Computed values

intermetallic Mn2FeCo (space group I-4m2); DFT (PBEsol) (remark: doubtful); calculated energy band gap 0.00 eV
yttrium indium carbide Y6In2C (space group Fm-3m), silicon substitutional on carbon (SiC), 1 in every 4 substituted; r2SCAN+SOC; density of states N(E) averaged over approximately E_F ± 0.4 eV 0.693 states/eV per atom